DFT results

According to RPBE//r²SCAN+rVV10, the etch step (*O)SiF3 + HF(g) → *OH + SiF4(g) (HF breaking the last Si-O back bond; once the site has reacted with 2 HF) on F/α-cristobalite SiO2(101) at a coverage of 4.9 nm⁻² (periodic slab with a lateral area of 1.63 nm²) (remark: r2SCAN+rVV10 missed its lab check on barriers) has a forward barrier from the adsorbed state of 1.31 eV, a TS energy relative to isolated reactants of 1.39 eV, a backward barrier from the surface-bound products of 1.69 eV and a largest forward energy span between any two states of the reaction profile, including desorption of 1.39 eV.
According to RPBE//r²SCAN+rVV10, the reaction OH* + H2 → H* + H2O on TiN(111), with a full layer of O in the places of the next N, and H on one O in three (0.93 nm² cell) (remark: r2SCAN+rVV10 missed its lab check on barriers) has an activation energy Ea referenced to the adsorbed state of 2.72 eV and an ETS relative to the separated reactants of 2.72 eV.
According to rev-vdW-DF2//r²SCAN+rVV10, the reaction Br* + H* → HBr(g) (recombinative desorption) at two top atoms that surface each other across a trough (Si-Br and Si-H) on Si(110) surface with all other surface sites capped by H (1.25 nm² slab cell) (remark: r2SCAN+rVV10 missed its lab check on barriers; no saddle was found) has a forward activation energy of 3.11 eV.
At the r²SCAN+rVV10 level, the reaction Si2H6(g) → SiH3* + SiH3* (dissociative adsorption; SiH3 goes to the Ge atom and SiH3 to the Si atom) at two bonded surface atoms (bare Si and bare Ge) on otherwise H-covered Si(110) (1.25 nm² cell) (remark: this method missed its lab check on barriers) shows an Ea (relative to the adsorbed state) of 0.51 eV, an ETS relative to separated reactants of 0.04 eV, a reverse barrier of 2.31 eV and an overall barrier height, largest energy difference between any state and a later, higher one of 0.51 eV.
According to rev-vdW-DF2//r²SCAN+rVV10, the reaction SiH2Cl2(g) + Cl* → H* + SiHCl3(g) (exchange with a surface group; the two bonds swap partners) at a surface Ge atom on Cl-covered Ge(111) (1.25 nm² slab cell) (remark: not checked against measurements) has an Ea (relative to the adsorbed state) of 1.77 eV, an ETS relative to separated reactants of 1.55 eV, a backward barrier from the adsorbed products of 2.09 eV and a maximum uphill energy along the full pathway through desorption, from any state to any later one of 1.77 eV.
At the HSE06-D3(BJ)//r²SCAN+rVV10 level, the reaction O-H* + SnMe4 → O-SnMe3* + CH4 (first ligand exchange) on hydroxylated wurtzite ZnO(0001) with 5.6×10¹⁴ cm⁻² bridging OH groups (1.08 nm² slab cell) (remark: r2SCAN+rVV10 missed its lab check on barriers; the polar slab has an unscreened field) shows an Ea (relative to the adsorbed state) of 0.69 eV, an ETS relative to separated reactants of 0.01 eV, a backward barrier from the adsorbed products of 1.21 eV and a maximum uphill energy along the full pathway through desorption, from any state to any later one of 0.73 eV.
At the r²SCAN+rVV10 level, the etch step Cl2(g) → Cl (on 1 Hf and 1 O) + Cl (on 2 Hf) (Cl2 breaking its Cl-Cl bond) on m-HfO2(001), clean surface (lateral cell area of 1.06 nm²) (remark: not checked against measurements; a barrierless path may exist; a higher saddle may lie on the way; the saddle covers only a later part of the step; the saddle may be that of another motion; the surface is metastable, as it has a lower form) shows a ΔE‡ relative to the initial state of 0.10 eV, a transition state energy with respect to the separated reactants of -1.52 eV and a maximum energy climb along the reaction path, from any state to a later one of 0.10 eV.
According to rev-vdW-DF2//r²SCAN+rVV10, the reaction N-H* + Ru(PhEt)(Et-chd) → N-Ru(PhEt)(Et-chd·H)* (Ru(PhEt)(Et-chd) = (1-ethyl-1,4-cyclohexadiene)(ethylbenzene)ruthenium) on AlN(0001), with NH2 on three in four of the top Al atoms and NH3 on the rest (1.00 nm² cell) (remark: r2SCAN+rVV10 missed its lab check on barriers; a lower path may exist; crowded by its periodic images; the polar slab has an unscreened field) has an activation energy Ea referenced to the adsorbed state of 2.75 eV.
According to ωB97M-V//r²SCAN+rVV10, the reaction Ru(CO)3(tmm·H)* + H2 → RuH(CO)3* + tmm·H2 on β-Si3N4(0001) with 6.0 OH and 6.0 NH per nm², carrying the product of O-H* + Ru(tmm)(CO)3 → O-Ru(CO)3(tmm·H)* (1.50 nm² cell) (remark: not checked against measurements; the slab has a lower form) has an activation energy Ea referenced to the adsorbed state of 1.49 eV, an ETS relative to the separated reactants of 1.39 eV, a ΔEr for forming the adsorbed products from the non-interacting reactants of -0.89 eV, a net reaction energy with reactants and products at infinite separation of 0.51 eV and an energy required to desorb the gaseous product of 1.40 eV.
According to r²SCAN+rVV10, the reaction RuCp2 → C10H9Ru* + H* (dissociative adsorption) on (2×2)-O/Ru(0001) with 1/4 ML of O at hcp sites (1.01 nm² slab cell) (remark: this method missed its lab check on barriers) has an Ea (relative to the adsorbed state) of 0.33 eV, an ETS relative to separated reactants of -0.76 eV, a reverse barrier of 0.14 eV and an overall barrier height, largest energy difference between any state and a later, higher one of 0.33 eV.
At the r²SCAN+rVV10 level, the reaction O-AlCl2* + H2O → O-AlCl(OH)* + HCl (co-reactant's ligand exchange; following O-H* + AlCl3 → O-AlCl2* + HCl; the grafted Al is bonded to one O and two OH of the surface) on hydroxylated α-Al2O3 substrate, (0001) face, bridging OH site density 15.3 nm⁻² (1.37 nm² slab cell) (remark: this method missed its lab check on barriers; a lower path may exist; the products lie above the transition state; the saddle covers only part of the step) shows an Ea (relative to the adsorbed state) of 0.35 eV, an ETS relative to separated reactants of -0.43 eV and a maximum uphill energy along the full pathway through desorption, from any state to any later one of 1.00 eV.